Within RPBE//r2SCAN+rVV10, the etch step *Ga + *OH + HBr(g) → *Ga-Br + H2O(g) (HBr turning OH into H2O) on hydroxylated β-Ga2O3(010) with 5.8 terminal and 5.8 bridging OH per nm² (simulation box with 1.37 nm² in-plane area) (remark: not checked against measurements; a barrierless path may exist; a higher saddle may lie on the way; the saddle covers only a later part of the step; the saddle covers only part of the step) is found to have a reverse barrier from the adsorbed products of 0.27 eV.

Y-substituted polar orthorhombic HfO2 with Y on 6.25% of cation sites and 1.56% of the O sites vacant to compensate it ((111) epitaxial film, biaxial strain of +1%, alloy modelled by one Hf30Y2O63 SQS, spatially uniform switching by oxygen transit through the metal planes, via Pbcm) was studied in DFT (PBEsol) (remark: the same calculation in r2SCAN+rVV10 missed its lab check; real films switch at far lower fields), where its intrinsic coercive field from the maximum slope of the switching path, forward equals 19.9 MV/cm and its intrinsic E_c from the steepest slope of the path (backward) equals 19.1 MV/cm.

Within optB88-vdW//rev-vdW-DF2, the reaction Rh(MeCp)(chd)(g) + 12 HCOOH(g) → Rh(s) + C6H6(g) + 18 CO(g) + 21/2 H2(g) + 6 H2O(g) (chd: 1,3-cyclohexadiene) (remark: this method missed its lab check, putting depositions too far uphill) is found to have a reaction energy without zero-point or thermal corrections of 17.68 eV, a ΔG at 200 °C with each gas at 1 bar of -0.68 eV, a ΔG at 300 °C with each gas at 1 bar of -3.85 eV and a ΔG at 400 °C with each gas at 1 bar of -7.03 eV.

Within rev-vdW-DF2, the reaction SiH2Cl2* → SiH2Cl* + Cl* on Si-terminated tetragonal WSi2(112) precovered with 18.5 W per nm² (1.24 nm² cell) (remark: this method missed its lab check on clean surfaces' barriers; the surface itself rearranges; an adsorbed state may be short-lived; it may split as it lands; the layer is metastable; only an estimate, as no saddle converged; further bonds break past the saddle) is found to have a transition-state energy relative to the adsorbed reactant of 0.05 eV.

Within r2SCAN meta-GGA, La on Hf's site next to interstitial H in HfO2 (Pca21) (charge -2, C1 symmetry, local vibrational mode: the highest of 3) is found to have a fractional contribution of the defect's hydrogen atom to the kinetic energy of the mode of 0.98.

Within rev-vdW-DF2, Zr(N(CH3)2) adsorbed on Al-terminated D023-ZrAl3(110) is found to have a net adsorbate charge (Bader partitioning of the electron density) of 0.74 e, a ΔΦ_ads at an area of 1.47 nm² per adsorbate of -0.30 eV and a highest harmonic vibrational frequency of the adsorbate of 3002 cm⁻¹.

Within B2GP-PLYP-D3(BJ)//ωB97X-D3(BJ), the gas-phase ion-pair formation e⁻ + Co(C2Me2)(CO)2(NO) → Co(CO)2(NO)⁻ + MeC≡CMe⁺ + e⁻ (C2Me2: 2-butyne) (remark: not checked against measurements) is found to have a thermochemical threshold E_th(0 K) of 8.83 eV.

Within LAK on r2SCAN geometries, the metal atom (of those within 4 Å) whose 1s level changes most at interstitial H (charge +1) in am-InGaZnO4 (remark: such values missed their lab check, which had only other elements; a learned potential made the glass; some sites include a lasting rearrangement of the glass) is found to have a ¹¹⁵In C_Q magnitude (mean of 13 In sites) of 224 MHz, a minimum magnitude of the ¹¹⁵In quadrupolar coupling constant C_Q over 13 In sites of 53 MHz, an upper end of the range of ¹¹⁵In C_Q magnitudes at 13 indium sites of 337 MHz, a site-to-site variation in the absolute ¹¹⁵In quadrupole coupling constant C_Q (1σ, 13 indium sites) of 72 MHz and a 6-site mean of the magnitude of C_Q = eQV_zz/h for In-115 bound to 6 O of 199 MHz.

Within r2SCAN meta-GGA, ZB Zn0.67Mg0.33O containing 4.17% strontium (cation basis) (zero stress, one Zn30Mg16Sr2O48 special quasirandom structure (SQS)) (remark: not checked against measurements) is found to have an energy referenced to the wurtzite polymorph of 29.2 meV per formula unit.

the uptake of one H2O molecule by [B(C4H4O6)(OH)](aq) yielding [B(C4H4O6)(OH)2]⁻(aq) plus H⁺(aq) (ligand, in any protonation state: L-tartrate) was studied in r2SCAN-D4/SMD//B3LYP-D4 with no outer waters and a literature proton hydration energy (remark: the same calculation in ωB97M-V/SMD missed its lab check; the method's mean absolute error on like measurements is 4.0 log units), where its pK_a at 25 °C equals -0.5.

Within ωB97M-V/SMD//B3LYP-D4, Si–Si bond scission by OH⁻ in water for the silicon model cluster SiH(SiH3)2–SiH3 (microsolvated with 1 extra H2O, 1 mol·L⁻¹ etchant, associative (via adduct)) (remark: this method missed its lab check; with so few waters the separated reactants lie too high, so the etchant seems too reactive) is found to have a Gibbs free energy of the reactant complex relative to the separated reactants at 25 °C of 27.5 kJ mol⁻¹, a G(TS1) − G(separated reactants) for Si–O formation at 25 °C of 32.1 kJ mol⁻¹, a Gibbs free energy of the first intermediate (adduct) relative to the separated reactants at 25 °C of 7.1 kJ mol⁻¹, a ΔG(separated reactants → TS2) for Si–Si bond cleavage at 25 °C of 24.4 kJ mol⁻¹, a Gibbs free energy change at 25 °C from the separated reactants to the second intermediate, with the bond broken and a new group bonded to the central atom of 15.5 kJ mol⁻¹ and a ΔG(separated reactants → H-transfer TS3) at 25 °C of 19.1 kJ mol⁻¹.

a Si dangling-bond defect (nearest neighbors: two O, one Si) near the Si0.75Ge0.25(110)/SiO2 interface with the Si0.75Ge0.25 epitaxially strained to Si (1.4 Å into the amorphous SiO2 from interface 1, total charge 0, reaction: Si-Cl + H2O → Si-OH + HCl) was studied in HSE06 + transition-state theory with a kT/h prefactor (remark: one path at one site in one model; a higher saddle may be missing; not checked against measurements), where its log10(k_forward [s⁻¹]), ZPE included, at 125 °C equals -0.1, its log10(k_forward [s⁻¹]), ZPE included, at 400 °C equals 5.4, its log10 k_r (s⁻¹, ZPE-corrected, T = 125 °C) equals -1.4 and its log10 k_r (s⁻¹, ZPE-corrected, T = 400 °C) equals 4.7.

Within HSE06 hybrid DFT, an O vacancy near the Al2O3/4H-SiC(0001) interface (0.8 Å into a-Al2O3 from interface 1 (a-Al2O3 on Si-face (0001) 4H-SiC)) (remark: one site in one model; includes a wider rearrangement of the stack; a lower structure may be missing; this method missed its lab check) is found to have a trap energy E_T − E_V for the +2/0 transition, with E_V of 4H-SiC of 1.13 eV.

Within r2SCAN ΔSCF, an added O atom (bonded to 3 Hf at 2.07 to 2.11 Å; 3.8 Å into the monoclinic HfO2(010) from the electrode's outer plane) at interstitial O (3.8 Å into the monoclinic HfO2(010) from the electrode's outer plane) in a stack of (010)-oriented monoclinic HfO2 between (110)-oriented molybdenum electrodes with an additional 5.6 oxygen atoms per square nanometre (remark: atoms' shifts narrowly missed their lab check; one small model of the interface; includes a wider rearrangement of the stack; atoms move off their sites; the oxide's binding energies are probably too high) is found to have an O 1s BE (vs. E_F, calibrated to one measured line) of 530.81 eV.

Within r2SCAN+rVV10//rev-vdW-DF2, Al(C2H5)3 adsorbed on Al-terminated θ-CuAl2(001) precovered with 3.3 (Cp) per nm² (slab area 1.83 × 10⁻¹⁴ cm² per cell) (remark: the same calculation in rev-vdW-DF2 missed its lab check on clean surfaces) is found to have an adsorption energy (negative values indicate binding) of -1.09 eV.

Mn substituting for Ni at the (011) twin boundary in MnP-type NiSi (1.51 solute atoms per nm²) was studied in r2SCAN + Landauer transport (remark: this method missed its lab check on pure metals' clean boundaries; what a magnetic solute adds depends strongly on the functional; the functionals differ on the solute's moment; may not be converged), where its AR_↑ equals 3.88 fΩ m² and its spin-down areal resistance equals 3.94 fΩ m².

Within r2SCAN meta-GGA, a Ga atom (bonded to 5 O at 1.86 to 2.03 Å) in amorphous In-Ga-Zn-O (In:Ga:Zn = 1:4:1) (quenched structure 3, no defects) (remark: such values missed their lab check; a learned potential made the glass; the sign means little, as η is near 1) is found to have a C_Q(⁷¹Ga) of -8.9 MHz and an electric field gradient asymmetry parameter of 0.92.

Within HSE06 on r2SCAN geometries, InP (F-43m) with N on 6.25% of the P sites (1.2×10²¹ cm⁻³) (periodic array of neutral dopants, at the undoped r2SCAN+rVV10 lattice, no spin-orbit coupling) (remark: not checked against measurements) is found to have a free-carrier-to-dopant ratio n_free/N_dop (carriers in host bands) of 0.00, a calculated bandgap of the undoped material of 1.393 eV and a calculated bandgap from the top of the filled bands to the bottom of the empty bands in the doped cell, on the sampled k-mesh of 0.869 eV.

The complex formed by nitrogen incorporated on the oxygen sublattice and chlorine incorporated on the oxygen sublattice in monoclinic zirconium dioxide (P2_1/c) (charge -1, spin 1/2, on the O site with 4 Zr at a mean 2.21 Å and the O site with 3 Zr at a mean 2.09 Å, about C1 symmetry, nucleus: Zr with 6 O at 2.10 to 2.28 Å and 1 Cl at 2.42 Å, with the most spin) was studied in DD-PBE0 on HSE06 geometries (remark: hardly checked against measurements for such a metal; the orbital term is left out, and may be large; the isotropic part lacks core polarization), where its ⁹¹Zr dipolar hyperfine term T (A∥ = a_iso + 2T) equals -10.2 MHz.

The band of the Si-O stretch of O bonded to B and Si (mixed with the B-O stretch of OH bonded to B and Hf; one mode per cell) at the reacting site after the step B-O-H* + HfCl4 → B-O-HfCl3* + HCl (earlier: BCl3 binds at O-H and loses Cl as HCl, then H2O replaces the grafted group's Cl with OH, releasing HCl (twice)) on OH-terminated α-cristobalite SiO2(101) with 4.9 single Si-OH groups per nm² (computational cell 1.6 nm² in area) was studied in rev-vdW-DF2 (remark: not checked against measurements; the product may have lower forms), where its infrared intensity per cell for polarization perpendicular to the surface equals 0.0 km/mol.

a rutile TiO2/SnO2 (101) superlattice (3/1 periodicity in cation planes, stress-free cell of Pc symmetry) was studied in DFT (PBEsol) (remark: not checked against measurements; the rutile cell can't hold a distortion that may lower it), where its lowest zone-centre optical mode frequency (48-atom cell, LO–TO splitting neglected) equals 78 cm⁻¹ and its highest Γ-point optical phonon frequency (48-atom cell, without LO-TO splitting) equals 782 cm⁻¹.

Within r2SCAN ΔSCF on r2SCAN+rVV10 geometries, a surface O atom (bonded to 3 Zn, and to Zr of the adsorbate; 0.1 Å above the adsorbate-free surface's top heavy atom; one of 2 alike) beside the adsorbed product of the step ZrCp(NMe2)3 → Zr(C5H5)(NMe2)2* + NMe2* on bare (10-10) facet of hexagonal wurtzite ZnO (coverage 0.75 × 10¹⁴ cm⁻²) (remark: its lab check passed, but had no case like this; the product may have lower forms) is found to have an O 1s core-level binding energy (CLBE, from the surface's pre-adsorption vacuum level, aligned to one measured peak) of 535.53 eV, a XPS chemical shift of O 1s from the substrate component of 0.06 eV, an initial-state contribution to the O 1s core-level shift relative to the substrate peak of 0.16 eV and an O 1s XPS shift due to final-state effects, measured from the substrate's own peak of -0.10 eV.

The complex formed by lanthanum incorporated on the aluminum sublattice and carbon incorporated on the aluminum sublattice in α-aluminum oxide (charge 0, spin 1/2, about C1 symmetry, nucleus: La with 10 O at 2.11 to 2.97 Å, part of the defect, 3.17 Å from the atom with the most spin) was studied in DD-PBE0 on HSE06 geometries, where its net unpaired spin inside the atomic Voronoi polyhedron equals 0.004 electrons.

Gallium incorporated on the zinc sublattice in cubic zinc selenide (net charge +1 e) was studied in HSE06 hybrid DFT, where its isotropic on-site force constant of Ga equals 9.5 eV/Å².